Simulation summary

According to detailed balance with unit sticking on r2SCAN+rVV10//rev-vdW-DF2, the cyclic adsorbate CH(SiH3)CHCHCHCH on the Si termination of HfSi(210) (lattice constants a > c > b) (remark: the same calculation in rev-vdW-DF2 missed its lab check on binding energies) has a log10(k_des/s⁻¹) at 200 °C of -3.2, a log10(k_des/s⁻¹) at 300 °C of 0.6 and a log10(k_des/s⁻¹) at 400 °C of 3.2.
According to r2SCAN ΔSCF on r2SCAN+rVV10 geometries, a C atom (in C4H10O2Sb; bonded to 2 H, O and C; one of 2 alike) of the adsorbed product of the step Si-H* + Sb(OEt)3 → Si-Sb(OEt)2* + EtOH on Si(100)-(2×1), with one H on each dimer atom (coverage 0.85 per nm²) (remark: not checked against measurements; the product may have lower forms) has an initial-state part of the C 1s shift (relative to C bonded to 2 H, O and C in gaseous Sb(OEt)3) of 0.19 eV.
At the HSE06 on r2SCAN geometries level, the recoil ejection of HfF from the surface of rearranged form of amorphous HfO2 with F, then modified (O replaced by 2 F: 1.7 per nm²) (kick along the outward normal to the group HfF as a whole, which has 1 Hf-O and 6 Hf-F bonds to the surface and whose Hf lies 1.76 Å below the highest atom, 1.19 nm² cell at 0 K) (remark: not checked against measurements; a learned potential made the glass) shows an unrelaxed binding energy of HfF (cost of removal as a neutral unit, all atoms fixed) of 22.55 eV.
According to r2SCAN on r2SCAN+rVV10 geometries, a polar o-phase (Pca21) Hf0.5Zr0.5O2 (010) film with 6 layers of metal ions and vacuum on both sides (polar axis c, Hf and Zr in alternate planes, 2×1 cell, bare, doped with 1 La for Hf and 1 interstitial H per 53 Å² cell, dopants in the outermost cation layer) (remark: the same calculation in r2SCAN+rVV10 missed its lab check; the doped film is only metastable with the dopants in the middle; includes a lasting rearrangement of the host with the dopants in the middle) has a segregation energy relative to the film center (negative if favorable) of -1.760 eV per La.